First-principles data

When a (0001)-oriented rhombohedral CaPtAl₄Si₂ surface (space group R3̄m, No. 166) is calculated with r2SCAN, the surface energy is 1.11 J/m². When a (131̄)-oriented monoclinic RbTl₂F₃ surface (space group C2/c, No. 15) is calculated with r2SCAN+rVV10 (remark: perhaps lowered by a distortion), the surface energy is 0.24 J/m². When a (331)-oriented cubic Au₂ZrAl surface (space group Fm3̄m, No. 225) is calculated with r2SCAN, the surface energy is 1.29 J/m². When a (111)-oriented cubic Ca₂PdAu surface (space group Fm3̄m, No. 225) is calculated with r2SCAN, the surface energy is 0.80 J/m². When the (001) surface of K3W2Mo4As6 (space group I4/mmm) is calculated with r2SCAN, the surface energy is 0.35 J/m². We ran r2SCAN on the (0001) surface of hcp Ag (space group P63/mmc) and found that its surface energy is 0.92 J/m². In experiments on Ag (Fm-3m), the mean surface energy is 1.1 J/m². We ran r2SCAN on a (101̄1)-oriented TiP-type HfAs surface (space group P6₃/mmc, No. 194) and found that its surface energy is 1.36 J/m². When a (001)-oriented tetragonal YCo₂B₂ surface (space group I4/mmm, No. 139) (alternative termination, non-spin-polarized) is calculated with r2SCAN+rVV10, the surface energy is 2.36 J/m². When a (101̄0)-oriented hexagonal MoN₂ surface (space group P6̄m2, No. 187) is calculated with r2SCAN+rVV10 (remark: may be polar), the surface energy is 3.14 J/m². We ran PBE on a (111)-oriented B2 ScRu surface (space group Pm3̄m, No. 221) and found that its surface energy is 1.97 J/m². We ran r2SCAN on the (10-14) surface of SrRuS2 (space group R-3m) and found that its surface energy is 0.64 J/m². When a (001)-oriented tetragonal LuRu₂Si₂ surface (space group I4/mmm, No. 139) (alt. termination) is calculated with r2SCAN+rVV10, the surface energy is 1.97 J/m². When a (102)-oriented tetragonal VCr surface (space group P4/nmm, No. 129) (without spin polarization) is calculated with PBE, the surface energy is 2.88 J/m². We ran r2SCAN on a (110)-oriented B2 NiBe surface (without spin polarization) and found that its surface energy is 2.52 J/m². When a (131)-oriented CrB-type ZrSi surface is calculated with PBE, the surface energy is 1.88 J/m². We ran r2SCAN on a (0001)-oriented hexagonal Ca₂Si surface (space group P6₃/mmc, No. 194) (alt. termination) and found that its surface energy is 0.90 J/m².